First-principles data

When a neutral Hg-on-S antisite (site 3 of 3) in HgZn3S3Se (R3m) (32-atom cell) is calculated with HSE06, the average outward breathing displacement of the defect's nearest neighbours is 0.177 Å and the maximum atomic displacement in the host lattice is 0.537 Å.
We ran optB88-vdW on a (10-10)-oriented Ca6Pd2Ge surface (P-62m, No. 189) (13.4 Å film) and found that its mean density of states in a window of roughly ±0.2 eV centred on EF is 0.825 states/eV per atom.
When Hf2PtGa2 (C2/m) is calculated with SevenNet-l3i5 (machine-learned potential), the bulk modulus K is 126 GPa.
When the (010) surface of Ba2ThAg2Se5 (C2/m) (6.5 Å film) is calculated with MS1, the electron affinity (EA) is 3.03 eV.
We ran LDA on a (001)-oriented CaNi4Si6 surface (I-42m, No. 121) (8.4 Å film) (remark: doubtful) and found that its mean density of states in a window of roughly ±0.2 eV centred on EF is 0.445 states/eV per atom.
When the (110) surface of Sc4PdGa3 (P4/mmm) (4.7 Å film) is calculated with PBEsol, the mean density of states in a window of roughly ±0.2 eV centred on EF is 1.136 states/eV per atom.
When a neutral Sb antisite on the Ni site in TmNiSb (F-43m, No. 216) (24-atom cell, from the pure elements) is calculated with SevenNet-l3i5 (machine-learned potential), the defect formation energy is 3.06 eV.
We ran SOGGA on a (010) film of MgLa2IrO6 (about 8 Å thick, with Se for the outermost O) and found that its mean density of states in a window of roughly ±0.2 eV centred on EF is 0.189 states/eV per atom, its spin polarisation of the electronic states near the Fermi level is 51.13 % and its largest local magnetic moment (spin contribution) is 0.245 Bohr magnetons.
We ran PBEsol on a neutral He interstitial in La2AuGa7 (P-4m2) (30-atom cell) and found that its mean density of states in a window of roughly ±0.4 eV centred on EF is 0.297 states/eV per atom.
We ran HSEsol on the (11-20) surface of KTlI2 (R-3m) (7.4 Å film) and found that its theoretical lowest direct band-gap energy E_dir is 3.222 eV.
When AgSnBi (I4mm, No. 107) is calculated with HISS, the mean density of states in a window of roughly ±0.2 eV centred on EF is 0.321 states/eV per atom and the Fermi-surface average of vF is 11.59 10⁵ m/s.
When an Ir atom occupying a Mo lattice site (site 2 of 2) in alpha-NiMoO4 (C2/m, No. 12) (1 in 4) is calculated with PBEsol (remark: doubtful: the moment doesn't fit the electron count, so bands are partly filled on this k-mesh), the total magnetization of the cell is 7.667 Bohr magnetons and the largest local magnetic moment (spin contribution) is 1.505 Bohr magnetons.
We ran SevenNet-l3i5+D3(BJ) (machine-learned potential) on a neutral Se vacancy (site 7 of 7) in In8Se7S (P3m1, No. 156) (48-atom cell, from the pure elements) and found that its defect formation energy is 2.04 eV.
We ran LDA on a neutral La vacancy (next to 6 Se) in La4SSe5 (Immm, No. 71) (30-atom cell, from the pure elements) (remark: doubtful: it includes the strain energy of another functional's geometry) and found that its defect formation energy is 8.60 eV.
When Sr substituting for Y (next to 6 Ag and 4 Au) in Y2AuAg3 (P4mm) (1 in 8) is calculated with HSE06, the mean density of states in a window of roughly ±0.4 eV centred on EF is 0.309 states/eV per atom.
When a (110)-oriented MnP-type PdSi surface (8.7 Å film) is calculated with r2SCAN, the average nearest-neighbor distance is 2.372 Å, the distance between the top and bottom atomic planes of the slab is 7.771 Å and the smallest interatomic separation is 2.289 Å.
We ran HSE06 on Sr3Au2Sn2 (C2/m, No. 12) (remark: doubtful: it includes the strain energy of another functional's geometry) and found that its ΔHf is -0.70 eV per atom.
We ran PET-OMat-S (machine-learned potential) on ZnVO3 (P-1, No. 2) and found that its atomic volume is 14.5 Å³ per atom.
We ran PBEsol on BaCaMg2P2H2 (Imma, No. 74) (remark: doubtful) and found that its me* is 0.45 m_e.
When a Pt atom occupying a Ni lattice site (site 1 of 3) in Mg3Ni5O8 (R-3m, No. 166) (1 in 10) is calculated with r2SCAN (remark: not the ground state), the a-axis length is 5.975 Å, the unit-cell parameter c is 14.57 Å, the doped-site bond distance d_avg, averaged over the 6 nearest neighbours is 2.233 Å and the per-atom volume change ΔV/V0 is 2.864 %.
We ran PBEsol on a neutral In-on-Ag antisite in AgIn (P6/mmm) (36-atom cell, In-rich) (remark: doubtful) and found that its defect formation energy is 0.53 eV.
We ran r2SCAN on a (101)-oriented Ag9Cu surface (P4/m, No. 83) (6.8 Å film) and found that its average nearest-neighbor distance is 2.753 Å, its distance between the top and bottom atomic planes of the slab is 5.907 Å and its smallest interatomic separation is 2.699 Å.
We ran SevenNet-l3i5 (machine-learned potential) on Cd2HgS2Se (Cmc21, No. 36) and found that its ΔHf is -0.48 eV per atom.
We ran r2SCAN on a Pt atom occupying a Co lattice site (next to 9 Co and 3 Mo) in MoCo5 (P-62m, No. 189) (1 in 30) (remark: doubtful) and found that its a-axis length is 4.400 Å, its unit-cell parameter c is 4.115 Å, its doped-site bond distance d_avg, averaged over the 12 nearest neighbours is 2.576 Å and its per-atom volume change ΔV/V0 is 1.583 %.